Computed values

compound	space group	case	theory	result	measured
WSnO5	I4mm	under an applied pressure of 5 GPa	SevenNet-0 (machine-learned potential)	average volume per atom 18.3 Å³ per atom	-
wurtzite BeO	P63mc	uniaxial strain ε = +1% along [11-20]	HSE06@PBE	theoretical lowest direct band-gap energy E_dir 9.423 eV	unstrained BeO (P63mc): band gap = 10.5 eV
TiSiC2	P63mc	+3% biaxial strain parallel to (0001)	DFT (LDA)	orientationally averaged effective hole mass (harmonic average) 0.865 m_0	-
MgCd2HgTe4	Cm	-1.2% uniaxial strain along [001]	WC	electron effective mass 0.07 m_0	-